Calculated properties

## PbTiO₂S in P4/mmm, #123
RPBE results
computed smallest direct gap: 0.460 eV

## In3GaP3As in Amm2
HSE06+D3(BJ) results
computed band gap: 1.29 eV

## Rb₄GeS₄ in P-43m, #215, -4.5% equibiaxial strain in (001)
GGA-PBEsol results
density: 3.399 g/cm³
mean distance to the nearest neighbour: 2.666 Å
shortest distance from Ge to its first shell of neighbours: 2.233 Å
longest distance from Ge to its first shell of neighbours: 2.233 Å
strain normal to the (001) plane: 2.863 %

## Fe2Co3Ni3 in Pmmm, +2.4% uniaxial strain along [100]
PET-OMat-S (machine-learned potential) results
volume: 11.1 Å³ per atom

## Ga4Se3S in P3m1, -1% biaxial strain in the (0001) plane
PBE+D3(BJ) results
mean electron mass: 0.14 electron masses

## PbSnPAs in R3m, #160
AM05+SOC results
density of states within about 0.2 eV of the Fermi level: 0.452 states/eV per atom
mean Fermi velocity: 6.843 10⁵ m/s

## VMnZn6 in P4/mmm
GGA-PBEsol results
remark: doubtful
energy of formation: -0.04 eV per atom

## SnGe2SiO8 in C2
mBJ results
computed band gap: 5.13 eV

## MgSn₃Cd₂O₆ in P4mm, #99, at p = 3 GPa
rev-vdW-DF2 results
volume: 15.3 Å³ per atom

## TiNbGe₂ in Cmmm, #65
r²SCAN results
longest distance from Ge to its first shell of neighbours: 3.069 Å

## Cd₂SbCl in R-3m, #166
AM05 results
computed band gap: 0.00 eV

## antiperovskite Ti₃AlC
r²SCAN results
volume: 14.5 Å³ per atom

## Ba₂ZrNbO₆ in P4/mmm, #123, in the unit cell of Sr₂ZrNbO₆
LAK results
density of states within about 0.2 eV of the Fermi level: 0.254 states/eV per atom

## W2Mo2S7Se in Cm
rev-vdW-DF2 results
energy of formation: -1.02 eV per atom

## Co₃Ir in Pmm2, #25
SevenNet-0 (machine-learned potential) results
volume: 11.7 Å³ per atom

## TiPdSi₂ in Pmn2₁, #31
DFT-LDA results
density of states within about 0.2 eV of the Fermi level: 0.434 states/eV per atom